Calculated properties

We ran AM05 on demicheleite-(I) (bismuth sulfoiodide) in Pnma, #62 (-4.5% [100] uniaxial strain) and found that its electron effective mass is 0.33 m₀.